Computed values

1. GaAlTe₃ (R32, rhombohedral): DFT-LDA E_form -0.25 eV per atom
2. Sb₂Se₂Te (R3m, rhombohedral), uniaxially strained by +0.5% along [0001]: r2SCAN0 (remark: doubtful: the step to a band edge, which was taken from another method's bands, may not hold here) computed minimum direct band gap 0.886 eV
3. NaBiHf₂O₆ (R3, rhombohedral), +3% uniaxial deformation along [11-20], cell otherwise fixed: TASK computed minimum direct band gap 4.813 eV
4. Li₄CuNBrCl (Imm2, orthorhombic), +1% equibiaxial strain in (010): DSH computed minimum direct band gap 3.962 eV